Computed values

At the PET-OMat-S (machine-learned potential) level, a (010) slab of Sr3As4 (strontium arsenide) (#43) (8.9 Å slab) shows a specific surface energy of 0.44 J/m². At the r²SCAN level, a (010) slab of AgTlTe (silver thallium telluride) (#62) (4.8 Å slab) shows an ionization energy of 3.91 eV. At the PW91 level, PdCo3Si8 (palladium cobalt silicide) (#65) shows a DOS within ~0.4 eV of EF of 0.260 states/eV per atom. At the PBEsol level, a zinc substitutional on sodium (Zn_Na) in NaScO2 (sodium scandium oxide) (#166) (+4.5% (0001) epitaxial strain, dopant fraction 1/7) shows an energy of substitution of 3.25 eV. According to PBEsol, a (10-10) slab of WN (tungsten nitride) (#186) (7.5 Å slab) (remark: doubtful: the cells may differ in a second way, such as a distortion that only some of them made, so their differences needn't come from the stated change) has an electron work function of 4.44 eV. In experiments on WN (phase not stated), the work function is 5 eV (capacitor top electrode material). According to PET-OMat-S (machine-learned potential), a (100) slab of ThPd2Si2 (thorium palladium silicide) (#139) (6.3 Å slab) has a specific surface energy of 1.48 J/m². At the PBE level, ordered Zr0.5Ti0.5O2(100) (#31) (7.8 Å slab) shows an electron affinity χ of 3.49 eV. According to HSE06@PBE, a two-dimensional (2D) nanosheet of InAlS3 (indium aluminum sulfide) (#8) (1-layer-thick film) (remark: doubtful) has an electron affinity χ of 4.91 eV.